{"compound": "H₂V₂O₅", "space_group": "C2/m", "system": "(100) face, film thickness 6.0 Å", "method": "r²SCAN+D3(BJ)", "valence band maximum below the vacuum level [eV]": 5.30}
{"compound": "Pb4SnSTe4", "space_group": "Cm", "system": "(010) surface, 4.6 Å film", "method": "HSE06", "valence band maximum below the vacuum level [eV]": 4.99}
{"compound": "PbClBr", "space_group": "Pnma", "system": "(110) face, film thickness 7.8 Å", "method": "HISS", "valence band maximum below the vacuum level [eV]": 7.73}
{"compound": "Ba2Ta2O7", "space_group": "C2/m", "system": "(110) surface, 18.6 Å film", "method": "r²SCAN", "valence band maximum below the vacuum level [eV]": 6.32}
{"compound": "Cd2Hg2STe3", "space_group": "Cm", "system": "(010) surface, 11.2 Å film", "method": "HISS", "valence band maximum below the vacuum level [eV]": 5.94}
{"compound": "Mg₂HgZnS₄", "space_group": "I4̄2m", "system": "(100) face, film thickness 8.5 Å", "method": "r²SCAN", "valence band maximum below the vacuum level [eV]": 5.97}
{"compound": "InGa₂AsSb₂", "space_group": "Cm", "system": "(010) face, film thickness 4.3 Å", "method": "LDA", "valence band maximum below the vacuum level [eV]": 5.05}
{"compound": "Ga₂TeSe", "space_group": "C2/m", "system": "two-dimensional (2D) nanosheet, 3-layer", "method": "LDA", "valence band maximum below the vacuum level [eV]": 5.23}
{"compound": "MgMn₂Cl₆", "space_group": "C2/m", "system": "two-dimensional (2D) nanosheet, 2-layer", "method": "r²SCAN", "remark": "not the ground state", "valence band maximum below the vacuum level [eV]": 6.88}
{"compound": "La2NiTiO6", "space_group": "P21/c", "system": "(010) surface, 5.5 Å film", "method": "WC", "valence band maximum below the vacuum level [eV]": 4.32}
{"compound": "CdSiPAs", "space_group": "Cc", "system": "(010) face, film thickness 8.1 Å", "method": "r²SCAN+D3(BJ)", "valence band maximum below the vacuum level [eV]": 5.35}
{"compound": "Sr2Zn3O5", "system": "(010) film, about 8 Å thick (on the ordered crystal's own axes), with Mg for the outermost Zn", "method": "vdW-DF-cx", "valence band maximum below the vacuum level [eV]": 4.09}
{"compound": "CsNa2TaS4", "space_group": "I-42m", "system": "(100) surface, 7.2 Å film", "method": "TM", "valence band maximum below the vacuum level [eV]": 5.74}
{"compound": "Rb₂AuCuTe₂", "system": "(100) slab, ~8 Å thick, indexed on the ordered crystal's axes, outermost Rb replaced by Tl", "method": "PBEsol", "valence band maximum below the vacuum level [eV]": 4.63}
{"compound": "Rb₂LiVS₄", "space_group": "Fddd", "system": "(010) face, film thickness 6.5 Å", "method": "PBEsol", "valence band maximum below the vacuum level [eV]": 5.07}
{"compound": "HgGeSe", "space_group": "P2₁/m", "system": "(100) face, film thickness 7.9 Å", "method": "r²SCAN", "remark": "doubtful: this method may have relaxed the cell to another structure than the given one", "valence band maximum below the vacuum level [eV]": 4.71}